Within LDA, TiWSi4 [Amm2] is found to have a density of states N(E) averaged over approximately EF ± 0.2 eV of 0.573 states/eV per atom. Within r2SCAN, CoAgSnSb [Pmn21] is found to have a density of states N(E) averaged over approximately EF ± 0.2 eV of 0.394 states/eV per atom, a spin polarization around the Fermi energy of 9.56 % and a max. atomic spin moment ms of 1.290 Bohr magnetons. La2ScFeO6 [P4/mmm] was studied in LDA, where its density of states N(E) averaged over approximately EF ± 0.2 eV equals 0.361 states/eV per atom, its spin polarization around the Fermi energy equals -78.60 % and its max. atomic spin moment ms equals 2.009 Bohr magnetons. Within PBE, BaAg2In [R-3m] is found to have a density of states N(E) averaged over approximately EF ± 0.2 eV of 0.628 states/eV per atom and a mean Fermi speed of 5.016 10⁵ m/s. MnFeCo2Ni4 [Pmm2] (+1% strain applied along the [100] axis) was studied in PBEsol, where its density of states N(E) averaged over approximately EF ± 0.2 eV equals 0.978 states/eV per atom, its spin polarization around the Fermi energy equals -32.05 % and its max. atomic spin moment ms equals 3.120 Bohr magnetons. FePtPd2 [Fm-3m] was studied in rSCAN, where its density of states N(E) averaged over approximately EF ± 0.2 eV equals 0.677 states/eV per atom, its mean Fermi speed equals 3.396 10⁵ m/s, its spin polarization around the Fermi energy equals -35.17 % and its max. atomic spin moment ms equals 3.466 Bohr magnetons. Ta3NbRu4 [I4/mmm] was studied in PBEsol, where its density of states N(E) averaged over approximately EF ± 0.2 eV equals 0.835 states/eV per atom. TaVN2 [P-3m1] was studied in LDA, where its density of states N(E) averaged over approximately EF ± 0.2 eV equals 0.435 states/eV per atom and its mean Fermi speed equals 2.866 10⁵ m/s. Within PBEsol, IrPt3GeSi3 [R3] (at 4.5 GPa) is found to have a density of states N(E) averaged over approximately EF ± 0.2 eV of 0.260 states/eV per atom. Within PBEsol, GeSi2C2Sn [Imm2] (+0.5% uniaxial strain along [010]) is found to have a density of states N(E) averaged over approximately EF ± 0.2 eV of 0.261 states/eV per atom, an E_strain of 0.170 meV atom⁻¹ and a uniaxial stress (tension positive) of 0.627 GPa. Within PBEsol, Si3Ge2Sn [P3m1] (+2% strain applied along the [1-100] axis) is found to have a density of states N(E) averaged over approximately EF ± 0.2 eV of 0.074 states/eV per atom. tetragonal rutile VO2 ((001)-plane biaxial strain: -0.5%) was studied in SCAN (remark: doubtful), where its density of states N(E) averaged over approximately EF ± 0.2 eV equals 0.911 states/eV per atom. ZrMoN2 [R-3m] was studied in r2SCAN+rVV10, where its density of states N(E) averaged over approximately EF ± 0.2 eV equals 0.508 states/eV per atom and its mean Fermi speed equals 4.934 10⁵ m/s. Within r2SCAN, NiS [R3m] (at the lattice parameters of NiSe) is found to have a density of states N(E) averaged over approximately EF ± 0.2 eV of 0.607 states/eV per atom. Within PBE, Ni4AgCuSn2 [P4/mmm] ((100)-plane biaxial strain: -3%) is found to have a density of states N(E) averaged over approximately EF ± 0.2 eV of 0.561 states/eV per atom, an E_strain of 20.13 meV atom⁻¹ and a mean in-plane normal stress in the tension-positive convention of -8.132 GPa. BaCdAlSi2 [P3m1] was studied in revTPSS, where its density of states N(E) averaged over approximately EF ± 0.2 eV equals 0.454 states/eV per atom.